Computed values

r2SCAN predicts that an O atom (bonded to 1 In, 1 Ga and 2 Zn; 2.61 Å from the defect) at an O vacancy holding one H (charge -1; as H on metal; the missing O was bonded to 3 In and 1 Zn; nearest metals In at 1.7 Å, Zn at 2.0 Å, In at 2.5 Å, In at 2.7 Å and In at 2.8 Å) in amorphous InGaZnO4 of low density (5.53 g/cm³) (remark: not checked against measurements; a learned potential made the glass; it may ionize in a larger cell; metals trap two of the electrons, and in HSE06 such forms are almost never as stable as charge +1; without the cell's charged background, about 0.2 eV higher per unit of positive charge; with the core hole its sign may differ) has an initial-state ΔBE(O 1s) vs. the O mean in the defect-free film of 0.09 eV and an initial-state oxygen 1s core-electron binding energy minus that of the same atom without the defect of 0.16 eV.